| Crystal | Space group | Method | Result | measured |
|---|---|---|---|---|
| Mg3NbCo8 | No. 156 | r²SCAN with spin–orbit coupling | MAE density 0.68 MJ/m³; MAE 0.083 meV per magnetic atom; magnetocrystalline anisotropy field μ₀H_A 1.9 T; hardness parameter κ 1.02; upper bound on (BH)_max 162 kJ/m³; magnetic polarization J (spin only) 0.90 T | - |
| La2TeO6 | P321 | DFT (r2SCAN) | energy separation between the two highest valence bands 0.00 eV | - |
| Nb2F5 | No. 229 | DFT (r2SCAN) | modulus of rigidity (G) 36.0 GPa; elastic modulus (E) 93.1 GPa; lateral contraction ratio ν 0.29; ρ 5.07 g/cm^3; bulk modulus under hydrostatic loading 74.8 GPa; elastic anisotropy index Aᵁ 1.7 | density = 4.91 g/cm³ (cubic) |
| Ti2MnIr | No. 123 | DFT (r2SCAN) | shortest Ti–Ir distance 2.63 Å; shortest Ti–Mn distance 2.63 Å | - |
| Zr2TaC3 | No. 139 | DFT (r2SCAN) | volume-specific absorption cross-section σ_abs/V of a small sphere in H₂O (400–700 nm) 12 μm²/μm³; volume-specific absorption cross-section σ_abs/V of a small sphere in H₂O (700–1350 nm) 12 μm²/μm³ | - |
| CaAl2GeO6 | No. 15 | r²SCAN shifted to the HSE06 gap | long-wavelength limit of the optical refractive index n∞ 1.67; electronic contribution to the dielectric constant 2.80; optical constant n at 589 nm 1.69; birefringence in the long-wavelength limit 0.065; optical anisotropy Δn (589 nm) 0.066; νd 57 | - |
| CaRh3C | No. 221 | DFT (r2SCAN) | EFG Vzz (Ca) 0.00 ×10²¹ V/m²; EFG Vzz (Rh) -0.13 ×10²¹ V/m²; EFG asymmetry parameter η at the Rh site 0.00; EFG Vzz (C) 0.00 ×10²¹ V/m² | - |
| Ti2NbZn3 | No. 123 | DFT (r2SCAN) | d(log moment)/d(log volume) 0.91; bulk modulus under hydrostatic loading 128 GPa | - |
| TlCaBiO4 | No. 74 | DFT (r2SCAN) | shortest Ca–O distance 2.25 Å; shortest Tl–O distance 2.30 Å; shortest Bi–O distance 2.38 Å | - |
| Cr3CoRh4 | No. 139 | DFT (r2SCAN) | shortest Co–Rh distance 2.60 Å; shortest Cr–Rh distance 2.60 Å | - |
| Na4CeO4 | No. 12 | DFT (r2SCAN) | electron effective mass along b 9.3 m_0 | - |
| Ca4Cu3Al | No. 25 | DFT (r2SCAN) | maximum ρλ over the transport axes 27.1 ×10⁻¹⁶ Ω m² | - |